Computed values

Within r²SCAN+rVV10, W substituting for Al at the coincidence interface of Al3Sc(111) with two sheets of graphene (substituting on the most compressed Al site, one solute atom per 0.87 nm², matched at 3:16 surface cells, rotated by 30°, graphene strained by 1.8% and 1.8%) (remark: not checked against measurements; an idealized interface, with no sites tried inside the graphene) is found to have a ΔE_seg from a substitutional site in bulk Al3Sc (negative = attractive) of 0.11 eV.
Ni substituting for Sc at the Σ3 (112)[1-10] symmetric tilt grain boundary in L12 Al3Sc (one solute atom per 1.64 nm²) was studied in RPBE (remark: not checked against measurements), where its energy of the solute at its most stable segregation site minus that on a substitutional site in bulk Al3Sc equals -0.91 eV.